Crystal & Method & Result \\
\hline
1L-WSi$_{2}$N$_{4}$ contacted by Fe (110) & r²SCAN+rVV10 & unrelaxed work of separation 0.443 J/m²; spacing 3.178 Å; work function of the contact 4.802 eV; change of vacuum level on adding the sheet -1.010 eV \\
hexagonal Hf$_{5}$Si$_{3}$ (10-10)/rock-salt NbN (100) interface & r²SCAN+rVV10 & work of separation 3.34 J/m²; shortest distance across 2.09 Å; contact potential 0.55 eV \\